Simulation summary

## Mo₃W₂S₄Se₆ in Cm
r2SCAN+D3(BJ) results
unit cell dimension a: 12.96 Å
unit-cell edge length b: 3.250 Å
c-axis lattice parameter: 14.60 Å

## Cr₃Nb₃C in Fd3̄m, Sc at the Nb position (ScNb), 1 in 12
r²SCAN results
near-Fermi-level density of states (DOS, window half-width ≈ 0.4 eV): 0.720 states/eV per atom

## ScRbO₂ in I4̄2d, (110) surface, 6.3 Å film
r2SCAN+D3(BJ) results
CBM depth below vacuum: 1.3 eV

## InRh₂Pu₂ in P4/mbm, (100) surface, 7.4 Å film
GGA-PBEsol results
computed E_gap: 0.0 eV

## Rh₃W in Pmmn, (001) surface, 4.7 Å film
r²SCAN results
average nearest-neighbor distance: 2.574 Å
film thickness measured between the outermost atomic centers: 2.999 Å
closest atom–atom distance: 2.555 Å

## Ag₆CaSr₂ in P6/mmm, (101̄0) surface, 14.1 Å film
r²SCAN results
average nearest-neighbor distance: 2.916 Å
film thickness measured between the outermost atomic centers: 11.82 Å
closest atom–atom distance: 2.712 Å

## In₈PAs₃Sb₄ in R3m, neutral P interstitial (Pᵢ), 48-atom cell
r2SCAN+rVV10 results
total magnetic moment per cell: 1.014 Bohr magnetons
maximum local spin moment: 0.329 Bohr magnetons

## NiPd₂F₈ in C2/m
HSE results
remark: not the ground state; doubtful
net magnetization: 0.2 μB/atom

## SrSeO4 in P21/c, Sc substituting for Sr, 1 in 4
HSE results
unit cell dimension a: 6.734 Å
unit-cell edge length b: 7.529 Å
c-axis lattice parameter: 8.246 Å
mean dopant–neighbour distance over the 9 closest atoms: 2.523 Å
volume change per atom: -3.101 %

## PtGeSb in P2₁/c, (001) surface, 5.8 Å film
DFT-LDA results
near-Fermi-level density of states (DOS, window half-width ≈ 0.2 eV): 0.223 states/eV per atom

## Mo₂Ti₂C₃ in R3̄m, B at the C position (BC) (next to 6 Ti), 1 in 12
GGA-PBEsol results
substitution energy: 1.2 eV

## ordered LaP₀.₅As₀.₅ in R3̄m, (112̄0) surface, 8.5 Å film
r2SCAN+rVV10 results
remark: doubtful: it includes the strain energy of another functional's geometry
surface energy per unit area: 1.3 J/m2

## Sn3Si2 in Imma
GFN1-xTB (tight binding) results
isotropic shear modulus μ (Hill approximation): 20.61 GPa
E_Hill: 56.01 GPa
VRH Poisson's ratio: 0.359
calculated Vickers hardness (empirical relation): 3.111 GPa
polycrystalline longitudinal sound velocity: 4.402 km s⁻¹
shear sound speed (polycrystalline): 2.064 km s⁻¹

## hexagonal Sb2Te in P-3m1, Br substituting for Te (3-fold site), 1 in 12
r²SCAN results
near-Fermi-level density of states (DOS, window half-width ≈ 0.4 eV): 0.288 states/eV per atom

## Ir₅Ru₉ in P3m1, Co at the Ru position (CoRu) (site 4 of 9), 11.1% Co
TASK results
near-Fermi-level density of states (DOS, window half-width ≈ 0.4 eV): 0.841 states/eV per atom
spin polarization near the Fermi level: -3.74 %
maximum local spin moment: 2.076 Bohr magnetons

## Zn₂AgPt₂, (100) film, about 7 Å thick (on the ordered crystal's own axes), with Rh for the outermost Pt
r²SCAN results
near-Fermi-level density of states (DOS, window half-width ≈ 0.2 eV): 0.777 states/eV per atom